Computed values

pyrite-type GeN2 | Boltzmann equation in r2SCAN | Wigner coherence term as a fraction of the total lattice thermal conductivity at room temperature (r2SCAN, Boltzmann transport) 0.00 % | anisotropy factor κ_lat(max)/κ_lat(min) at room temperature from the BTE with the r2SCAN meta-GGA 1.00 | r2SCAN phonon thermal conductivity κ_ph in the direction of poorest heat conduction at room temperature 77.26 W/(m·K) | mean fractional phonon linewidth at room temperature from r²SCAN Boltzmann transport calculations 0.50 % | BTE-calculated mean phonon thermal conductivity κ_ph at room temperature using the r²SCAN functional 77.26 W/(m·K)